{"formula": "Hf₂Te", "case": "thin (100)-oriented layer, ca. 8 Å thick, outermost hafnium exchanged for titanium", "xc": "r2SCAN", "density of states within about 0.2 eV of the Fermi level [states/eV per atom]": 0.752, "spin polarisation near the Fermi level [%]": 5.98, "largest spin moment on one atom [μB]": 1.146}
{"formula": "Pd8Au3", "case": "(100) film, about 8 Å thick ({510} on the underlying cubic axes), with Ni for the outermost Pd", "xc": "PBEsol", "density of states within about 0.2 eV of the Fermi level [states/eV per atom]": 1.459, "spin polarisation near the Fermi level [%]": -27.55, "largest spin moment on one atom [μB]": 0.911}
{"formula": "(001)-oriented Al₈Ir₂V surface", "sg": "Immm, #71", "case": "11.1 Å thick layer", "xc": "TM", "density of states within about 0.2 eV of the Fermi level [states/eV per atom]": 0.458}
{"formula": "Zr2ZnN", "sg": "Cmcm", "case": "(001) surface, 4.4 Å film", "xc": "r2SCAN", "density of states within about 0.2 eV of the Fermi level [states/eV per atom]": 0.622}
{"formula": "(100)-oriented TiWO₄ surface", "sg": "P2₁2₁2, #18", "case": "11.6 Å thick layer", "xc": "LDA", "density of states within about 0.2 eV of the Fermi level [states/eV per atom]": 0.404}
{"formula": "(100)-oriented W₂Nb surface", "sg": "Cmmm, #65", "case": "9.5 Å thick layer", "xc": "r2SCAN", "density of states within about 0.2 eV of the Fermi level [states/eV per atom]": 0.826}
{"formula": "Sn₃NiRu₂Sc₃", "case": "thin (101̄0)-oriented layer, thickness t ≈ 13 Å (ordered-cell indices)", "xc": "r2SCAN", "density of states within about 0.2 eV of the Fermi level [states/eV per atom]": 0.786}
{"formula": "(110)-oriented Cu₃NiPt₂ surface", "sg": "C2/m, #12", "case": "10.1 Å thick layer", "xc": "GAM", "density of states within about 0.2 eV of the Fermi level [states/eV per atom]": 0.766}
{"formula": "(101̄0)-oriented Al₃Pd₄Zr surface", "sg": "R3̄m, #166", "case": "3.8 Å thick layer", "xc": "PBEsol", "density of states within about 0.2 eV of the Fermi level [states/eV per atom]": 0.676}
{"formula": "(100)-oriented RhCaSb₂ surface", "sg": "P4/nmm, #129", "case": "8.6 Å thick layer", "xc": "BLYP", "remark": "doubtful", "density of states within about 0.2 eV of the Fermi level [states/eV per atom]": 0.374}
{"formula": "(110)-oriented inverse Heusler AlFeMn₂ surface", "sg": "F4̄3m, #216", "case": "6.0 Å thick layer", "xc": "r2SCAN", "density of states within about 0.2 eV of the Fermi level [states/eV per atom]": 0.736, "spin polarisation near the Fermi level [%]": -34.45, "largest spin moment on one atom [μB]": 3.984}
{"formula": "NbPd", "case": "(100) film, about 9 Å thick (on the ordered crystal's own axes)", "xc": "r2SCAN", "density of states within about 0.2 eV of the Fermi level [states/eV per atom]": 0.985}
{"formula": "TiW3", "sg": "Immm", "case": "(010) surface, 6.6 Å film", "xc": "HSEsol", "density of states within about 0.2 eV of the Fermi level [states/eV per atom]": 0.834}
{"formula": "La2C2O", "sg": "C2/c", "case": "(010) surface, 8.6 Å film", "xc": "PBEsol", "density of states within about 0.2 eV of the Fermi level [states/eV per atom]": 0.277}
{"formula": "(101̄0)-oriented Al₃RhNb₂ surface", "sg": "P6₃/mmc, #194", "case": "9.0 Å thick layer", "xc": "HSE12", "density of states within about 0.2 eV of the Fermi level [states/eV per atom]": 0.314}
{"formula": "(100)-oriented AgHfGe₂ surface", "sg": "P4/nmm, #129", "case": "9.6 Å thick layer", "xc": "PBEsol", "density of states within about 0.2 eV of the Fermi level [states/eV per atom]": 0.560}